Calculated properties

| formula | case | functional | remark | stable net charge throughout the forbidden gap of the 4H polytype of SiC [e] |
|---|---|---|---|---|
| Si DB (three C back bonds) with the DB atom replaced by Al near the interface of SiO₂ on the (0001) and (000-1) faces of 4H-SiC | d = 0.8 Å into 4H-SiC, interface 1: SiO₂/Si-face 4H-SiC(0001) | HISS | one site in one model; shallow levels aren't counted | 0.00 |